Calculated properties

Calculations on interstitial H in ZrSiO4 in I41/amd (charge 0, spin 1/2, about C1 symmetry, nucleus: Zr with 8 O at 2.16 to 2.34 Å and 1 H at 2.53 Å, with the most spin) with PBEsol on HSE06 geometries (remark: hardly checked against measurements for such a metal; this charge is never the stable one; much of the isotropic part may be the PAW potential's error; the isotropic part is numerically unsure by about 3 MHz; the orbital term is left out, and may be large; the isotropic part lacks core polarization) yield a ⁹¹Zr isotropic hyperfine coupling constant of 93.6 MHz.
With binary-encounter-Bethe (BEB) theory on G0W0 levels//ωB97X-D3(BJ), we obtain for gaseous SiCl3(OiPr) (name: trichloro(isopropoxy)silane) (remark: not checked against measurements) an electron-impact total ionization cross section (TICS) at 100 eV of 21.7 Å², an electron-impact total ionization cross section (TICS) at 200 eV of 17.1 Å², an electron-impact total ionization cross section (TICS) at 500 eV of 9.95 Å² and an electron-impact total ionization cross section (TICS) at 1000 eV of 6.00 Å².
With hybrid DFT (HSE06), we obtain for H at an interstitial site in amorphous In-Sn-Zn oxide (In:Sn:Zn = 1:1:1 at. ratio) (site mean) (remark: a learned potential made the glass; not checked against measurements; the RPA puts such levels lower in energy) a charge transition level ε(+1/-1) below the CBM with the -1 state restricted to the hydride of -1.24 eV.
With RPBE, we obtain for a single Au adatom at a B step (with a triangular microfacet) of Re(0001) (remark: the same calculation in r2SCAN+rVV10 missed its lab check on barriers) an Ed on the upper terrace (hop mechanism) of 0.146 eV, an activation energy for adatom hopping along the foot of the step of 0.426 eV, an interlayer hopping barrier Ea, upper step edge → lower terrace of 0.144 eV and an Ehrlich–Schwöbel barrier via hopping (saddle-point energy at the step minus that on the terrace) of -0.083 eV.
Calculations on the etch step (*O)2SiF2 + HF(g) → (*O)SiF3 + *OH (HF breaking the Si-O back bond) on amorphous SiO2 with a surface OH concentration of 4.1 × 10¹⁴ cm⁻² (Si site, starting bonds (Å): F 1.58, F 1.58, O 1.59, O 1.61, cell 1.45 nm²) with r2SCAN+rVV10 (remark: not checked against measurements; one patch of a glass that a learned potential made; one site of one small amorphous model; the surface is metastable, as it has a lower form) yield an adsorption energy before reaction (negative if bound) of -0.64 eV.
Calculations on the fragmentation of adsorbed CH2C(CH2)N into CH2CN and CH2 adspecies on Al-terminated NiAl(100) with optB88-vdW//rev-vdW-DF2 (remark: the same calculation in rev-vdW-DF2 missed its lab check) yield an ETS − EIS, with the adsorbed reactant as initial state of 2.44 eV.
Calculations on gaseous MnH (name: manganese monohydride) with r2SCAN-D4//ωB97X-D3(BJ) (remark: a ground state's spin is unsure) yield an adiabatic electron affinity (EA_a) of 0.72 eV.
Calculations on the HF-induced splitting of the Si–N bond in a water-solvated silicon nitride cluster (Si(NH2)2(OH)-NHSiH3) (microsolvated by 2 extra waters, 1 mol/L etchant, associative route) with PBE0-D3(BJ)/SMD//B3LYP-D4 (remark: this method missed its lab check; in ωB97M-V/SMD it lies below a neighboring minimum, so is no barrier from that side) yield a ΔG(separated reactants → TS2) at 25 °C (H transfer) of -6.5 kJ/mol, a Gibbs free energy of TS3 (H transfer) relative to the separated reactants at 25 °C of -13.9 kJ/mol and a G_rel (TS5, H transfer, 25 °C, zero at separated reactants) of -19.6 kJ/mol.
With r2SCAN ΔSCF on HSE06 geometries, we obtain for a Si atom (bonded to 3 O at 1.62 to 1.69 Å and 1 Si at 2.38 Å; 1.3 Å from the defect's centre; 1.1 Å into the amorphous SiO2 from the SiO2/HfO2 interface nearest the channel's upper face) at an O vacancy (charge 0; 2.1 Å into the amorphous SiO2 from the SiO2/HfO2 interface nearest the channel's upper face) in a stack of HfO2/SiO2 on Si(001) (remark: atoms' shifts narrowly missed their lab check; one small model of the interface; the frozen core made Si's shifts 12% too large in test molecules; includes this model's interface dipole) a Si 2p XPS chemical shift from the mean binding energy inside the defect-free silicon of 3.02 eV.
With rev-vdW-DF2, we obtain for the band of the C-H stretch of CH2 bonded to two Mo and N (the higher in wavenumber of 2 such; one mode per cell) at the reacting site after the step NMe2* → MeN=CH2* + H* (earlier: NMe2 is adsorbed alone) on bare Mo(110) surface (supercell cross-section 1.1 nm²) (remark: such values missed their lab check in r2SCAN+rVV10; the product may have lower forms) a harmonic vibrational frequency of 2905 cm^-1.
Calculations on the reaction CH3CH(CH3)OH* → CH3CH(CH3)O* + H* on Ru(0001) precovered with 1.3 dmbd per nm² (1.59 nm² cell, dmbd: 2,3-dimethylbutadiene) with rev-vdW-DF2 (remark: this method missed its lab check on clean surfaces' barriers; the clean surface's cell may differ in width) yield a difference in gas-referenced transition-state energy between the covered and clean surfaces (covered − clean) of -0.04 eV.
Calculations on the silyl-transfer reaction NbI5 + SiHCl3 → Nb(SiCl3)I4 + HI in the gas phase with transition-state theory with Eckart tunneling on ωB97M-V//ωB97X-D3(BJ) (remark: not checked against measurements) yield a base-10 logarithm of the high-pressure-limit probability of reaction per collision at 100 °C of -21.1, a base-10 logarithm of the high-pressure-limit probability of reaction per collision at 200 °C of -18.1, a base-10 logarithm of the high-pressure-limit probability of reaction per collision at 300 °C of -16.1 and a base-10 logarithm of the high-pressure-limit probability of reaction per collision at 400 °C of -14.7.
With a mean-field microkinetic model on r2SCAN+rVV10//rev-vdW-DF2 (worse than guessing on published processes), we obtain for thermal ALD of W on W(110) from WH2Cp2, then O3, then H2 (doses: 10 Pa for 2 s then 100 Pa for 10 s then 100 Pa for 10 s, with 5 s purges) (remark: this model missed its lab check; the precursor already loosens a ligand as it lands; the model has no sink for the precursor's carbon, so any that stays limits growth; saturation is unsure, as dense layers rebuild the surface; self-limited growth) a net GPC (W, 400 °C) of 1.6 atoms/nm².
Calculations on a Zn atom (bonded to 3 O and 1 H; to 4 O without the defect; 1.71 Å from the defect) at an O vacancy with one H 2.3 Å away (charge -1; as H on metal; the missing O was bonded to 2 In and 1 Zn; the metals nearest to the vacant site are In at 1.6 Å, In at 1.8 Å, Zn at 2.3 Å, Zn at 2.8 Å and Zn at 3.3 Å) in amorphous In-Ga-Zn oxide (In:Ga:Zn = 2:1:2) with HSE06 on r2SCAN geometries (remark: such values missed their lab check; a learned potential made the glass; metals trap two of the electrons, and in HSE06 such forms are almost never as stable as charge +1) yield a ⁶⁷Zn quadrupole coupling constant (C_Q) of 34.1 MHz.
With r2SCAN+rVV10, we obtain for anatase TiO2 with 4 Al for Ti and 2 O vacancies in 16 formula units (lowest arrangement found, stress-free, space group P-1, the ideal anatase cell's axes a ≤ b) (remark: this method missed its lab check; a lower form of the anatase cell exists) a relative contribution of the soft mode to the lattice dielectric constant along c of 0.18.
Calculations on interstitial H in amorphous In-Ga-Sn-Zn oxide (In:Ga:Sn:Zn = 2:1:1:2) (145-atom sample no. 3, Fermi level at the conduction band minimum, against ½H2) with hybrid DFT (HSE06) (remark: a learned potential made the glass; not checked against measurements; includes a lasting rearrangement of the glass) yield an E_form at the most stable site (OH beside 2 trapped e⁻, q = -1) of -0.28 eV.